Simulation summary

Calculations on Ca3Sb4O12F2 (space group R-3m) with r2SCAN yield a magnetic moment per atom of 0.00 μB/atom. With r2SCAN, we obtain for orthorhombic Tb6Ni2Sn (space group Immm) a mass density of 8.59 g cm⁻³ and a N(E_F) of 0.85 per eV per atom. Calculations on orthorhombic LaSn2O3I (space group Pmma) with r2SCAN+rVV10 yield a mass density of 6.37 g cm⁻³, a decomposition energy (negative if stable) of 89 meV atom⁻¹ and an atomisation energy per atom of 5.10 eV per atom. With r2SCAN+rVV10, we obtain for a (110) slab of B2 ScPd an electron work function of 3.70 eV. With PBE, we obtain for a surface of Si–CH2–Si dimers terminated by H (left) and OCH3 (right), strained by +2 percent a sum of the strain and steric energies of 0.16 eV per dimer and an ionisation potential of 3.58 eV. With r2SCAN with independent particles and HSE06's gap, at long wavelengths, we obtain for monoclinic Ca3TeO6 (space group P21/c) (gap: HSE06, wavelength: 589, thickness: 500) a long-wavelength refractive index (IPA) of 1.82 and an IPA birefringence Δn(0) in the static limit of 0.017. With r2SCAN, we obtain for cubic PrHoAl4 (space group F-43m) a cell volume per atom of 20.8 Å³/atom. With r2SCAN+rVV10, we obtain for the (310) surface of La4Bi (space group I4/m) an electron work function of 3.03 eV. Calculations on the Ba defect in Ga24In12N36 (layer thickness 6 nm) with drift-diffusion with HSE06 capture coefficients and radiative matrix elements, and fixed Auger coefficients yield a η_IQE(J = 1000 A/cm²) of 32.0 %. With DD-r2SCANH with spin-orbit coupling, we obtain for rhombohedral BaCO3 (space group R3m) an excess of the smallest direct bandgap over the fundamental bandgap at the DD-r2SCANH level of 0.19 eV. With r2SCAN, we obtain for interstitial H in MgCN2 (space group P63/mmc) a binding energy of a single interstitial H atom of -2.35 eV, a partial atomic volume of a single added H atom of 2.2 Å3 and a change in total cell magnetisation on addition of one hydrogen atom of 1 μB. With r2SCAN+rVV10, we obtain for hexagonal LaIr3Si2 (space group P6/mmm) a mass density of 12.82 g cm⁻³, an atomisation energy per atom of 7.11 eV per atom and a N(E_F) of 0.30 per eV per atom. Calculations on ⅓ CN + ⅓ H + ⅓ SiH3 on the C face of 3C-SiC(111) at +2.6% strain with PBEsol (remark: counted from the hydrogen-terminated face) yield an additional surface stress of -0.719 N/m. With PBEsol, we obtain for rhombohedral Sc2MgPo2Te2 (space group R-3m) an E_f of -0.91 eV per atom. With PBE, we obtain for a (001) slab of orthorhombic Ca2AuN (space group Cmcm) a surface formation energy of 0.56 J/m². With PBE, we obtain for a (101) slab of tetragonal SrAg2Ge2 (space group I4/mmm) a surface formation energy of 0.81 J/m². With r2SCAN+rVV10, we obtain for trigonal PbSi2O6 (space group P-31m) a magnetic moment per atom of 0.00 μB/atom. With rev-vdW-DF2, we obtain for ScZrBBr2 (space group R3m) a magnetic moment per atom of 0.00 μB/atom. Calculations on a (101) slab of orthorhombic AcRu2B2 (space group Fddd) with PBE yield an electron work function of 3.40 eV. With r2SCAN, we obtain for perovskite CaPbO3 an E_f of -1.95 eV per atom. Calculations on orthorhombic Ca2DySi3 (space group Cmcm) with r2SCAN yield a cell volume per atom of 22.8 Å³/atom. Calculations on tetragonal CuTcO4 (space group I-4) with DD-r2SCANH with spin-orbit coupling yield an excess of the smallest direct bandgap over the fundamental bandgap at the DD-r2SCANH level of 0.00 eV. With PBEsol, we obtain for cubic ZnIr2Se4 (space group Fd-3m) a cell volume per atom of 20.4 Å³/atom. With r2SCAN+rVV10, we obtain for trigonal Pb2CdO3 (space group P-3) a computed lowest direct bandgap of 2.20 eV.